Crystal & Symmetry & Method & Volume per atom [Å³ per atom] \\
\hline
AlYSc$_{2}$O$_{6}$ & P$\bar{6}$m2 & GGA-PBEsol & 12.1 \\